1. MgCuAl3 in Pnma, no. 62: r²SCAN+rVV10 bulk modulus 84 GPa